Computed values

orthorhombic W2S3Te [Pmc21], free-standing 2D crystal, 2-layer stack by PBE+D3(BJ) => cleavage energy 0.64 J/m²
tetragonal Fe2SSe [P4mm], free-standing 2D crystal, 3-layer stack by PBE+D3(BJ) (remark: doubtful) => cleavage energy 0.54 J/m²
trigonal MoSeTe [P-3m1], free-standing 2D crystal, 1L by rev-vdW-DF2 => cleavage energy 0.37 J/m²
hexagonal hafnium(IV) selenide [P63/mmc], free-standing 2D crystal, 2-layer stack by PBE+D3(BJ) => cleavage energy 0.42 J/m²
monoclinic Sb4S3Te3 [Cm], free-standing 2D crystal, 2-layer stack by MACE-MPA-0+D3(BJ) (machine-learned potential) => cleavage energy 0.44 J/m²
rhombohedral antimony(III) sulfide [R-3m], free-standing 2D crystal, 2-layer stack by MACE-MPA-0+D3(BJ) (machine-learned potential) => cleavage energy 0.32 J/m²
monoclinic WMoO6 [Pm], free-standing 2D crystal, 1L by rev-vdW-DF2 => cleavage energy 0.30 J/m²
ZrAsBr [P3m1], sheet, 2 layers by PET-OMAD-S+D3(BJ) (machine-learned potential) => cleavage energy 0.66 J/m²
Nb2O5 [P21/m], sheet, 2 layers by PET-OMat-S+D3(BJ) (machine-learned potential) => cleavage energy 0.54 J/m²
orthorhombic stannous oxide [Pmn21], free-standing 2D crystal, 3-layer stack by r2SCAN+rVV10 => cleavage energy 0.39 J/m²
Sn3SiGeC3 [P3m1], sheet, 2 layers by PET-MAD-S 1.6 (machine-learned potential) (remark: doubtful: it includes the strain energy of another functional's geometry) => cleavage energy 0.20 J/m²
h-gallium(II) telluride, free-standing 2D crystal, 1L by PBE+D3(BJ) => cleavage energy 0.31 J/m²